DFT results

* S-covered Ir(111) at a coverage of 1.3 S atoms/nm², starting from the clean surface, 0.76 nm² cell: r²SCAN+rVV10 (remark: from a provisional projection) mean ICOHP of the intact Ir–Ir back bonds before modification, for surface Ir bonded to 1 S of the added atoms -1.53 eV, final-state average ICOHP of the unbroken back bonds to Ir of surface Ir atoms having 1 added S neighbours -1.37 eV